Computed values

formula, space group, system, theory, remark, surface energy [J/m²]
InPbCaLiSe4, Imma, (1 2 1)-oriented surface, r2SCAN, -, 0.39
Sn3MoTa6Hf2, Cccm, (1 1 0)-oriented surface, r2SCAN, -, 2.12
AlBe3Co4, Im-3m, "(2 1 1)-oriented surface, no spin", r2SCAN, -, 3.04
AcCsS2, R-3m, (10-14)-oriented surface, r2SCAN+rVV10, -, 0.45
LiLuTaN3, C2, (10-1) surface, r2SCAN, -, 1.05
NO2W2F13, P-1, (0 1 0)-oriented surface, r2SCAN+rVV10, perhaps lowered by a distortion, 0.15
Co2OsSi4, I41/a, "(112) surface, no spin", r2SCAN, -, 2.00
CdZnGe2As4, I-4, (100) surface, r2SCAN, -, 0.66
BiIn4Te2, I41/amd, (0 0 1)-oriented surface, r2SCAN+rVV10, -, 0.38
InSi2P, Pmn21, (0 1 0)-oriented surface, r2SCAN, -, 0.73
Mo2Hf2C3, C2/m, (3 1 -1)-oriented surface, r2SCAN, -, 1.96
Cd6InSb4I3, Fm-3m, (311) surface, r2SCAN+rVV10, -, 0.24